Simulation summary

RuAl2 [Fddd], substitutional Bi impurity at the Al site, 1 out of 16 by PBEsol -> substitutional energy 3.85 eV
zirconium tungstate [No. 31], Se on the O site (SeO) (site 4 of 6), 1-in-32 replacement by r²SCAN -> substitutional energy 2.92 eV